Computed values

Ca2Zn4InGa3 (P-4m2), Vac_{Zn}^0 (site 3 of 3), 30-atom supercell, elemental reference states by DFT-LDA (remark: doubtful: it includes the strain energy of another functional's geometry) -> E_form 0.77 eV
SrLa2Cu6 (10-10) (P6/mmm), 12.8-Å-thick slab by hybrid DFT (HSE06) -> calculated band gap Eg 0.00 eV